Computed values

Within transition-state theory on r2SCAN+rVV10 (no better than guessing on published processes), the initial uptake of (benzene)(1,3-cyclohexadiene)ruthenium after the inhibitor acetic acid (100 Pa; a full layer wherever it stays) on bare TiN(100) versus amorphous SiO2 with 4.1 OH per nm² (precursor at 10 Pa) (remark: this method missed its lab check on sticking probabilities; first steps on ideal surfaces, not a film's selectivity; one patch of a glass that a learned potential made; the slab has a lower form; this approach missed its lab check on selectivity; uptake on SiO2 may be too low; uptake on TiN(100) is rough) is found to have a log₁₀ of the uptake selectivity ratio, TiN(100) over SiO2, at 150 °C of -23.2.